Simulation summary

HSE06 hybrid DFT predicts that Co2TaAl3 [Cmmm] has a DOS near EF (about ±0.2 eV) of 0.450 states/eV per atom.
DFT (PBEsol) predicts that Ti6N [Cmmm] has a DOS near EF (about ±0.2 eV) of 0.766 states/eV per atom, a G_VRH of 81.15 GPa, an E_VRH of 201.5 GPa, a Voigt-Reuss-Hill Poisson ratio ν_VRH of 0.242, a polycrystalline longitudinal elastic wave velocity vl of 6.995 km/s and a shear sound speed (polycrystalline) of 4.082 km/s.